Simulation summary

crystal & system & functional & remark & Cu 2p3/2 core-level binding energy relative to EF (calibrated against one experimental peak) [eV] & XPS chemical shift of Cu 2p3/2 from the substrate component [eV] \\
\hline
pristine Cu(100) & surface Cu atom (bonded to 8 Cu, and to N of the adsorbate; 0.2 Å above the adsorbate-free surface's top heavy atom; one of 3 alike) beside the adsorbed product of the step N2H4 → NHNH2* + H* (N2H4 dissociates at a bond to H), θ = 0.99 nm⁻² & PBEsol ΔSCF on r2SCAN+rVV10 geometries & the product may have lower forms & 932.53 & -0.28 \\